We ran rev-vdW-DF2 on SiBr3CH3 adsorbed on Si-terminated TaSi2(10-12) and found that its d_C–H of the adsorbed species is 1.10 angstrom, its d_C–Si of the adsorbed species is 1.85 angstrom and its d_Si–Br of the adsorbed species is 2.23 angstrom.